Computed values

| formula | case | theory | remark | piezoelectric modulus d33 [pm/V] | piezoelectric modulus d31 [pm/V] | piezoelectric modulus d32 [pm/V] | piezoelectric modulus d15 [pm/V] | piezoelectric modulus d24 [pm/V] | thin-film piezoelectric coefficient d33,f along c, substrate-clamped [pm/V] |
|---|---|---|---|---|---|---|---|---|---|
| polar orthorhombic HfO2 (space group 29) with cation-site Sr at 6.25% and compensating O vacancies on 3.12% of the O sublattice | mechanically free, single Hf30Sr2O62 SQS, monodomain, long axis as 1, polarization as 3, sign of P taken from the fluorite reference | LDA | not checked against measurements | -2.8 | -0.5 | -3.1 | -2.0 | 5.9 | -4.06 |